monoclinic HfZrO₄ (HZO) [Pc, no. 7], zirconium vacancy, net spin 0 μB at charge 0 and 1 μB at charge -1 by r2SCAN meta-GGA (remark: the same atoms are lower as another defect; a lower electronic state was found; one vibration describes it poorly; from an extrapolated curve; such barriers missed their lab check, and real ones can be far lower) → ΔEb for electron capture, q = 0 (classical, from potential energy curves along the configuration coordinate) 0.00 eV